Li2SeI6 (space group C2/m) | r²SCAN+rVV10 | lowest Γ-point optical vibrational wavenumber 24 cm^-1 | frequency of the highest optical mode at the Γ point (LO–TO splitting included) 327 cm^-1
Li2CuAs (space group F-43m) | r²SCAN+rVV10 | lowest Γ-point optical vibrational wavenumber 140 cm^-1 | frequency of the highest optical mode at the Γ point (LO–TO splitting included) 407 cm^-1 | average frequency ω_avg of the polar lattice vibrations 183 cm^-1
NaLi3I4 (space group Pca2_1) | r²SCAN+rVV10 | lowest Γ-point optical vibrational wavenumber 14 cm^-1 | frequency of the highest optical mode at the Γ point (LO–TO splitting included) 328 cm^-1
scandium oxyiodide (space group C2/m) | r²SCAN+D4 | lowest Γ-point optical vibrational wavenumber 23 cm^-1 | frequency of the highest optical mode at the Γ point (LO–TO splitting included) 616 cm^-1
Na2SrSnSe4 (space group Fmm2) | r²SCAN+rVV10 | lowest Γ-point optical vibrational wavenumber 53 cm^-1 | frequency of the highest optical mode at the Γ point (LO–TO splitting included) 256 cm^-1
thallium(I) chloride (space group Cmcm) | r²SCAN+rVV10 | lowest Γ-point optical vibrational wavenumber 24 cm^-1 | frequency of the highest optical mode at the Γ point (LO–TO splitting included) 179 cm^-1 | minimum principal static dielectric constant ε_s,min 16.69
HgCdS2 (space group R-3m) | r²SCAN+rVV10 | lowest Γ-point optical vibrational wavenumber 57 cm^-1 | frequency of the highest optical mode at the Γ point (LO–TO splitting included) 405 cm^-1
ZrNbGaC (space group P-6m2) | r²SCAN | lowest Γ-point optical vibrational wavenumber 77 cm^-1 | highest Γ-point phonon frequency without LO–TO splitting 594 cm^-1